Computed values

compound, space group, system, theory, remark, CBM effective mass [m_e]
HfO6Si2, C222, at 12 gigapascals, GGA-PBE, -, 0.64
BaBi2HfO6, R32, -, GGA-PBEsol, -, 0.56
BaO2STi, Pm, -0.8% [010] uniaxial strain, GGA-PBE, doubtful, 1.08
Ga2InO6Sc, R3, (0001)-plane biaxial strain: -0.75%, GGA-PBE, -, 0.31
sinoite (disilicon dinitride oxide), -, +2.4% [100] uniaxial strain, GLLB-SC, -, 0.48
MgPbSe2, P3m1, at 2 gigapascals, r²SCAN, -, 0.43
SnGeSi2O8, Cmm2, -1% biaxial strain in the (001) plane, GGA-PBE, -, 0.28
Bi3Ge4InTe10, Pm, -, LAK, doubtful: the gap is so narrow that the bands may be inverted, 0.83